DFT results

The Ag$_\text{La}$ defect in cubic La$_{2}$O$_{3}$ in Ia$\bar{3}$, #206 (24d site, 6-fold O coordination, mean distance 2.45 Å) was studied in HSE06 (remark: a charge may not be stable), where its 0–0 transition energy for electron capture starting from charge state -1 equals 3.28 eV, its E$_{rel}$ (e⁻ capture at q = -1) equals 1.41 eV, its avg. phonon energy (e⁻ capture at q = -1) equals 50 meV, its Huang–Rhys factor (lower bound) for electron capture in the -1 charge state equals 28.4, its classical energy barrier to non-radiative electron capture by the defect in charge state -1 equals 0.62 eV and its photoluminescence peak energy for radiative recombination of a conduction-band electron with the defect in charge state -1 equals 1.87 eV.
The Re$_\text{Hf}$ defect in ordered Hf$_{0.5}$Zr$_{0.5}$O$_{2}$ in Cmmm, #65 was studied in DD-RSH-CAM, where its 0–0 transition energy for electron capture starting from charge state +1 equals 3.56 eV, its E$_{rel}$ (e⁻ capture at q = +1) equals 1.10 eV, its avg. phonon energy (e⁻ capture at q = +1) equals 85 meV, its Huang–Rhys factor (lower bound) for electron capture in the +1 charge state equals 12.9, its classical energy barrier to non-radiative electron capture by the defect in charge state +1 equals 1.37 eV and its photoluminescence peak energy for radiative recombination of a conduction-band electron with the defect in charge state +1 equals 2.46 eV.